Formula & System & Method & Closest Pd···Pd contact within the cluster [angstrom] & Shortest distance to a surface Al atom [angstrom] & net Bader charge of the cluster [e] & Σm_Hirshfeld over the cluster atoms (spin only) [μ_B] & Metal–support adhesion energy of the whole cluster, with the free cluster held in its adsorbed shape (positive if bound) [eV] \\
\hline
Pd_6 on clean RuAl(110) & energetically preferred flat adsorption geometry & PBEsol & 2.72 & 2.43 & -3.02 & 0.0 & 17.74 \\